Computed values

(110) cubic ZrRuFeSn surface (F-43m, cubic), d_slab = 6.7 Å
functional: HSE06
maximum local spin moment: 2.758 μB